According to PET-MAD-S 1.6 (machine-learned potential), Al5N2As3 in Imm2 (remark: without LO-TO splitting) has a highest-frequency Γ mode without LO–TO splitting of 704 1/cm.

At the PET-MAD-S 1.6+D3(BJ) (machine-learned potential) level, InRhF6 in R-3 shows a lowest zone-centre optic mode frequency (negative when imaginary) of 152.4 1/cm.

According to GGA-PBEsol, Zr3NiO in Cmcm has a V/N of 16 A^3/atom.

At the OFR2 level, Ru2N in Pnnm shows a mean density of states in a window of roughly ±0.4 eV centred on E_F of 0.863 states/eV per atom.

At the HSE06 hybrid DFT level, ScCd3AlO6 in R3m shows a lowest zone-centre optic mode frequency (negative when imaginary) of 31.82 1/cm.

At the r2SCAN meta-GGA level, Co2AlGe in P4/mmm shows a mean density of states in a window of roughly ±0.2 eV centred on E_F of 0.257 states/eV per atom, a Fermi-surface average of v_F of 6.997 10⁵ m/s, a spin polarization around the Fermi energy of 39.97 % and a largest local magnetic moment (spin contribution) of 0.785 Bohr magnetons.

At the revTPSS level, Zr2C (dizirconium carbide) in P-3m1 shows a V/N of 17 A^3/atom.

At the HSE06 hybrid DFT level, ordered ZnSe0.5Te0.5 in P-4m2 (+0.5% uniaxial strain along [001]) shows a calculated smallest valence-to-conduction band gap at the same k-point of 1.948 eV. In experiments on unstrained ZnSe0.5Te0.5 (alloy, F-43m), the band gap is 2.12 eV.

According to vdW-DF-C09, In3Ga4As7 in R3m (remark: doubtful: it includes the strain energy of another functional's geometry) has a ΔH_f of -0.2 eV per atom.

At the r2SCAN+D3(BJ) level, Be2SbN3 in Cmc21 (at 10 GPa) shows a calculated VBM–CBM gap of 2.5 eV.

According to GGA-PBEsol, La4Pd3PtBi4 in P-43m (remark: doubtful: the gap is so narrow that the bands may be crossed or inverted) has a calculated smallest valence-to-conduction band gap at the same k-point of 0.076 eV.

At the HISS level, A15 Ti3Hg shows a lowest zone-centre optic mode frequency (negative when imaginary) of 103.0 1/cm.